Simulation summary

## indium orthoniobate (InNbO4) in I-4m2
RPA@r²SCAN results
formation energy from the elements: -2.3 eV per atom

## HgGa4As4Te in R3m
PET-OMat-S (machine-learned potential) results
remark: without LO-TO splitting
highest phonon wavenumber at q = 0 (without LO–TO splitting): 251 cm^-1